The ligand transfer F* + SiHCl(CH3)2 → Cl* + SiHF(CH3)2, which hands Cl to a top Y atom (originally bonded to 3 O and 3 F) on F-covered bixbyite Y2O3(111) with 3.1 F atoms per nm² (1.94 nm² cell) was studied in r2SCAN+rVV10, where its Cl-Y distance at the transition state (a bond that the reaction forms) equals 4.50 Å, its Si-F distance at the transition state (a bond that the reaction forms) equals 1.91 Å, its Si-Cl distance at the transition state (a bond that the reaction breaks) equals 2.37 Å, its F-Y distance at the transition state (a bond that the reaction breaks) equals 2.44 Å and its lower bound on the transition state's imaginary frequency equals 108 cm-1.